r²SCAN predicts that interstitial C next to interstitial H in C (Fd-3m) (in its lowest form at each charge) has a transition level ε(0/-) measured from the VBM of 3.69 eV, a pressure dependence of the (0/-1) level above EV, d(ET − EV)/dP of 2 meV/GPa and a ∂(E_CBM − ε(0/-1))/∂P of 3 meV/GPa.
DD-RSH-CAM gives B at the In position in ZnInGaO4 (zinc indium gallium oxide) (R3m) (remark: the carriers may be the host's own; a charge may not be stable; the host's gap may be too wide) a transition level ε(2+/0) measured from the VBM of 1.92 eV and a transition level ε(2+/0) measured down from the CBM of 2.54 eV.